Calculated properties

Dy<sub>5</sub>Ga<sub>3</sub>O<sub>12</sub> (Ia-3d, no. 230) was studied in r2SCAN meta-GGA, where its bulk modulus equals 157 GPa.
TiTa6Fe6 (R-3m) was studied in r2SCAN meta-GGA, where its bulk modulus equals 196 GPa.
Y<sub>3</sub>NiSb<sub>3</sub> (P-3m1, no. 164) was studied in r2SCAN meta-GGA, where its bulk modulus equals 72 GPa.
Within r2SCAN meta-GGA, Co<sub>2</sub>SiB<sub>2</sub> (Cmmm, no. 65) is found to have a bulk modulus of 273 GPa.
Within r2SCAN meta-GGA, Au8CuTh (Cmcm) is found to have a bulk modulus of 134 GPa.
CdIn<sub>2</sub>SnP<sub>4</sub> (I-42m, no. 121) was studied in r2SCAN+rVV10, where its bulk modulus equals 69 GPa.
Ti<sub>2</sub>Ta<sub>4</sub>C<sub>5</sub> (C2/m, no. 12) was studied in r2SCAN meta-GGA, where its bulk modulus equals 261 GPa.
Within r2SCAN+rVV10, Al2BiTe4 (P4/nnc) is found to have a bulk modulus of 22 GPa.
MnFe<sub>3</sub>SiTe<sub>2</sub>Cl<sub>2</sub> (P3m1, no. 156) was studied in r2SCAN meta-GGA, where its bulk modulus equals 27 GPa.
Al<sub>2</sub>VO<sub>4</sub> (P4<sub>1</sub>22, no. 91) was studied in r2SCAN meta-GGA, where its bulk modulus equals 219 GPa.
Al<sub>4</sub>GeSe<sub>3</sub> (P-3m1, no. 164) was studied in r2SCAN meta-GGA, where its bulk modulus equals 23 GPa.
Within r2SCAN+rVV10, Cs<sub>3</sub>RbTe (Pm-3m, no. 221) is found to have a bulk modulus of 6 GPa.
Ni<sub>8</sub>Al<sub>2</sub>Si (I4/mmm, no. 139) was studied in r2SCAN meta-GGA, where its bulk modulus equals 198 GPa.
Ca<sub>8</sub>Au<sub>3</sub>Si<sub>12</sub> (P2, no. 3) was studied in r2SCAN meta-GGA, where its bulk modulus equals 70 GPa.
CsGa3Th3Te3 (P-31m) was studied in r2SCAN+rVV10, where its bulk modulus equals 41 GPa.
monoclinic TlGaS<sub>2</sub> was studied in r2SCAN meta-GGA, where its bulk modulus equals 34 GPa.
UMo26 (Im-3m) was studied in r2SCAN meta-GGA, where its bulk modulus equals 264 GPa.
Y<sub>10</sub>Pt<sub>5</sub>Bi (I422, no. 97) was studied in r2SCAN meta-GGA, where its bulk modulus equals 74 GPa.
Ta2Te (P4/nmm) was studied in r2SCAN meta-GGA, where its bulk modulus equals 54 GPa.
Ca<sub>4</sub>NiAu<sub>7</sub> (P1, no. 1) was studied in r2SCAN meta-GGA, where its bulk modulus equals 76 GPa.
K<sub>5</sub>LiIn<sub>2</sub>NHS<sub>5</sub> (Cc, no. 9) was studied in r2SCAN+rVV10, where its bulk modulus equals 24 GPa.
CaMg<sub>4</sub>ZnN<sub>4</sub> (P-31m, no. 162) was studied in r2SCAN meta-GGA, where its bulk modulus equals 111 GPa.
MgSn<sub>2</sub>Te<sub>4</sub> (R-3m, no. 166) was studied in r2SCAN+rVV10, where its bulk modulus equals 34 GPa.
AlRhO<sub>3</sub> (R3c, no. 161) was studied in r2SCAN meta-GGA, where its bulk modulus equals 247 GPa.